Calculated properties

Pb2MgSn2S5 (R-3m) by SCAN+rVV10 (remark: doubtful: the gap is so narrow that the bands may be crossed or inverted) → calculated electronic band gap 0.13 eV
tetragonal SrTiO3 (I4/mcm), -1% biaxial strain in the (001) plane by DFT (PBEsol) → lowest optical phonon frequency at Γ (imaginary shown as negative) -98.97 cm-1, direction-averaged optical dielectric constant 6.362, n_∞ (orientational average) 2.522, optical birefringence (extraordinary minus ordinary) -0.008; vs experimental value: unstrained SrTiO3 (Pm-3m): electronic permittivity 6.1 (from refractive index squared); unstrained SrTiO3 (cubic, Pm-3m): refractive index 2.41 (298 K); unstrained SrTiO3 (phase not stated): size of the birefringence 0.0024 (single crystal, fully 18O-substituted, approximate low-temperature maximum, under 1.40 kV/cm along [110], rotating analyzer)
MgZnGa2Al2O8 (Imm2), -1.5% isotropic strain within the (001) plane by DFT (PBEsol) → onset of the high-absorption region (α ≥ 10/μm) 4.688 eV, reflectivity at 589 nm 10.26 %, real part of the complex refractive index at 589 nm 1.942, optical extinction coefficient at a wavelength of 589 nm 0.000, real part of the complex refractive index at 193 nm 2.106, optical extinction coefficient at a wavelength of 193 nm 0.351
C2H3CuClN (P21/m) by PBEsol+D3 (remark: doubtful: it includes the strain energy of another functional's geometry) → formation energy from the elements -0.08 eV atom⁻¹
Pd7Al (I4/mmm), +1.6% isotropic strain within the (001) plane by SCAN+rVV10 → density of states within about 0.2 eV of the Fermi energy 1.084 states/eV per atom
VTi3S4Te4 (P3m1), on the lattice of VSn3S4Te4 by HSE06 hybrid DFT → calculated electronic band gap 0.00 eV
HgCdSeTe (P3m1) by SOGGA → formation energy from the elements -0.26 eV atom⁻¹
ZnHf4In5 (P4/mmm) by HSE06 hybrid DFT → average volume per atom 21.3 A^3/atom
TaNbN2 (Cm), P = 3 GPa by r2SCAN meta-GGA → unit-cell parameter a 13.24 Å, b-axis lattice constant 3.146 Å, unit cell dimension c 5.433 Å, ρ_calc 9.709 g/cm3, average distance from each atom to its closest neighbor 1.966 Å, shortest N–X distance (X in the first shell) 1.957 Å
Mo2ZrSnS8 (Amm2) by rVV10 → ρ_calc 4.331 g/cm3, average distance from each atom to its closest neighbor 2.492 Å, unit-cell parameter a 12.10 Å, b-axis lattice constant 7.040 Å, unit cell dimension c 11.85 Å, ⟨d_NN⟩ (Zr site, 6-fold coordination) 2.592 Å
RhCu2Al4 (Cmmm), -2% isotropic strain within the (001) plane by r2SCAN meta-GGA → average volume per atom 13.9 A^3/atom
C5FeO5 (C2/c), P = 6 GPa by mTASK → calculated electronic band gap 4.48 eV
Sc6N (P-31m), keeping the Sc6O lattice by DFT-LDA → density of states within about 0.2 eV of the Fermi energy 1.656 states/eV per atom
LiNCO (R3m) by DFT (PBEsol) → electron effective mass 0.69 m_0
HfZrNbN2 (R3m) by r2SCAN meta-GGA → calculated electronic band gap 0.00 eV
Cs2HfO3 (Cmce) by DFT (PBEsol) → calculated minimum vertical band gap 3.472 eV
Sr2SiCN4 (C2/m), -0.8% isotropic strain within the (001) plane by HSE06@PBE → calculated minimum vertical band gap 2.767 eV
ScMnPt4 (F-43m) by SevenNet-0 (machine-learned potential) → lowest optical phonon frequency at Γ (imaginary shown as negative) -43.74 cm-1
Ba2Au3Al4As (P-4m2) by HISS → density of states within about 0.2 eV of the Fermi energy 0.418 states/eV per atom
C16H10ZnN4O2 (P-1), P = 4 GPa by N12 → hole eff. mass (directional harmonic avg.) 1.877 m_0
BeZn3TeS3 (R3m), Cm ordering, 50% unlike pairs by HSE06 hybrid DFT → calculated electronic band gap 2.51 eV
BaPbTe2 (P4/mmm) by DFT (PBEsol) → electron effective mass 0.14 m_0
SrAl2TiO6 (R32) by mBJ → electron effective mass 1.49 m_0
AuSnBi (P3m1) by DFT (PBEsol) → unit-cell parameter a 4.205 Å, unit cell dimension c 5.069 Å, ρ_calc 11.22 g/cm3, average distance from each atom to its closest neighbor 2.793 Å
Cs2Cu2HfSe4 (C222) by DFT-LDA → hole eff. mass (directional harmonic avg.) 1.643 m_0
HfZrPdS6 (P1), -2% biaxial strain in the (010) plane by HSE06+D3 → calculated minimum vertical band gap 1.463 eV, strain energy 9.668 meV per atom, mean in-plane normal stress in the tension-positive convention -3.680 GPa
Sr3RuFe2O9 (P4/mmm) by DFT (PBEsol) → average volume per atom 11.3 A^3/atom
Al2BNP2 (Cm) by SevenNet-l3i5 (machine-learned potential) → lowest optical phonon frequency at Γ (imaginary shown as negative) 169.0 cm-1
Cr2Cu2SbS6 (C2/m), spins up-up-down by HSEsol → calculated electronic band gap 0.00 eV
Li2Ti3TaO8 (P4332) by DFT (PBEsol) → lowest optical phonon frequency at Γ (imaginary shown as negative) 79.23 cm-1
Ge2SnSiO8 (Pmmm) by MACE-MPA-0+D3(BJ) (machine-learned potential) → average volume per atom 9.8 A^3/atom
MgScInSiO6 (R3) by vdW-DF-cx → electron effective mass 0.41 m_0